Within r²SCAN-D4//ωB97X-D3(BJ), the gas-phase dissociative electron attachment e⁻ + Pd(NH2)(hfac) → Pd(NH2)⁻ + hfac (hfac: hexafluoroacetylacetonato) (remark: not checked against measurements) is found to have a thermochemical threshold energy at 0 K of 2.23 eV.

the reaction Al(dmap)(CH3)2* → Al(dmap)(CH3)* + CH3* on Al-terminated θ-CuAl2(001) precovered with 3.3 dmap per nm² (1.83 nm² cell, dmap: 1-dimethylamino-2-propoxide) was studied in harmonic transition-state theory on RPBE//rev-vdW-DF2 (remark: the surface itself rearranges; the layer rearranges into a higher form than its reference, and a lower one may exist; the reactant is unbound in this method, so this means little), where its log10 of the forward rate constant in s⁻¹ (200 °C) equals -27.1, its log10 of the forward rate constant in s⁻¹ (300 °C) equals -20.6 and its log10 of the forward rate constant in s⁻¹ (400 °C) equals -16.0.

Within r2SCAN meta-GGA, the near-interfacial B_Si defect with H incorporated in Si$_4$O$_5$N$_2$-on-Si(001) (depth in Si = 1.1 Å, relative to interface 1) (remark: one site in one model; shallow levels aren't counted) is found to have a stable charge across the gap of Si of 0.00 e.

The nearest metal to an H on metal at an O vacancy holding one H (charge -1; with two electrons trapped on metals) in amorphous indium gallium zinc oxide with an atomic ratio of In:Ga:Zn = 2:3:1 was studied in LAK ΔSCF on r²SCAN geometries (remark: not checked against measurements; a learned potential made the glass; without the cell's charged background, about 0.2 eV higher per unit of positive charge; most sites may ionize in a larger cell; some sites aren't minima in HSE06; some sites include a lasting rearrangement of the glass; most sites are probably less stable than at charge +1), where its core-level Ga 2p binding-energy shift (relative to its element's mean in the defect-free film, mean over 21 sites where that is Ga) equals -0.18 eV, its core-level Ga 2p binding-energy shift (relative to its element's mean in the defect-free film, lowest of 21 sites where that is Ga) equals -0.75 eV, its core-level Ga 2p binding-energy shift (relative to its element's mean in the defect-free film, highest of 21 sites where that is Ga) equals 0.28 eV, its core-level Ga 2p binding-energy shift (relative to its element's mean in the defect-free film, mean over the 11 sites where it's bonded to 3 O and 1 H) equals 0.01 eV and its core-level Ga 2p binding-energy shift (relative to its element's mean in the defect-free film, mean over the 10 sites where it's bonded to 4 O and 1 H) equals -0.39 eV.

silicon substituting for germanium in a free-standing black-phosphorus-like puckered GeSe monolayer was studied in HSE06 hybrid DFT (remark: such values missed their lab check), where its transition level above valence band (+1/0) equals -0.06 eV, its transition level below conduction band (+1/0) equals 1.96 eV and its transition level relative to the vacuum level (+1/0) equals -5.17 eV.

Within r²SCAN on HSE06 geometries, substitutional Sc on the La site in hexagonal La$_2$O$_3$ in P$\bar{3}$m1 (charge -1, spin 1/2, about Cs symmetry, nucleus: La with 7 O at 2.34 to 2.84 Å, with the most spin) (remark: the cell is far too small for this state) is found to have a net spin on the atom (in its Voronoi cell) of 0.090 electrons.

Cd migration by the interstitial mechanism in NbC in Fm-3m was studied in RPBE on r²SCAN geometries (remark: not checked against measurements; the ideal crystal is unstable in this method), where its migration barrier (in all three dimensions) equals 3.49 eV, its solution energy at the highest saddle (against bulk Cd) equals 13.42 eV, its energy of the true interstitial above the lowest form, where it takes a host atom's site equals 1.87 eV and its migration barrier as a true interstitial, never resting on a host atom's site equals 1.62 eV.

A defect pair of substitutional Cd on the Ga site and substitutional Ca on the Ga site in GaN (q = +1, S = 3/2, approximately C1 symmetry) was studied in PBEsol on HSE06 geometries (remark: a state with opposed spins is lower; the ground state is unsure), where its net spin on all the Ca atoms equals 0.05 electrons, its net spin on all the Cd atoms equals 0.07 electrons, its net spin on all the Ga atoms equals 0.01 electrons and its net spin on all the N atoms equals 2.87 electrons.

Within rev-vdW-DF2//r²SCAN+rVV10, the reaction HCl(g) → Cl(surface) + 1/2 H2(g) on initially bare In0.5Ga0.5As(110), after adsorbing 8.2 Cl per nm² (1.46 nm² cell) (remark: r2SCAN+rVV10 missed its lab check on metals; a rebuilt layer, which a real surface needn't reach; the alloy is an ordered stand-in) is found to have a mean reaction energy (from zero up to this coverage) of -0.80 eV.

Within PBEsol ΔSCF on r²SCAN geometries, an O atom (bonded to 2 W at 1.99 to 2.11 Å and 1 Hf at 2.04 Å; 2.9 Å from the defect's centre; 1.3 Å outside the electrode's outer plane that the polarization points away from) at N on O's site (1.3 Å outside the electrode's outer plane that the polarization points away from) in a stack of W(001)/orthorhombic Hf$_{0.5}$Zr$_{0.5}$O$_2$/W(001) stack with 6.0 extra O atoms per nm² (remark: atoms' shifts narrowly missed their lab check; one small model of the interface; the stack has a lower, rebuilt form; the oxide's binding energies are probably too high) is found to have a core-level O 1s binding energy (from the Fermi level, calibrated to one measured line) of 530.35 eV.

Within r2SCAN meta-GGA, an O atom (bonded to 2 Ga and 1 Zn; 3.25 Å from the defect) at interstitial H (charge -1; as a hydroxyl; nearest metals Zn at 2.4 Å, Zn at 2.5 Å, Ga at 2.6 Å, Zn at 2.7 Å and Ga at 2.9 Å) in amorphous oxide of Ga and Zn in the atomic ratio 1:1 (remark: not checked against measurements; a learned potential made the glass; metals trap two of the electrons; without the cell's charged background, about 0.2 eV higher per unit of positive charge; with the core hole its sign may differ) is found to have an initial-state O 1s binding-energy shift (relative to its element's mean in the defect-free film) of -0.17 eV and an initial-state O 1s binding-energy shift (relative to the same atom without the defect) of -0.02 eV.

Within RPBE on rescaled rev-vdW-DF2 geometries, Cl adsorbed on Rh(110) (Cl at 1.6 at./nm², strongest binding site) (remark: the same calculation in rev-vdW-DF2 missed its lab check on pure metals) is found to have an adsorption energy (Cl taken from gaseous HCl minus ½ H2, negative if exothermic) of -0.97 eV.